{"formula": "SrNi4As3", "sg": "#123", "xc": "r2SCAN", "elastic constant C11 [GPa]": 166, "elastic constant C12 [GPa]": 61.4, "elastic constant C13 [GPa]": 77.7, "elastic constant C33 [GPa]": 99.7, "elastic constant C44 [GPa]": 30.3, "elastic constant C66 [GPa]": 20.4}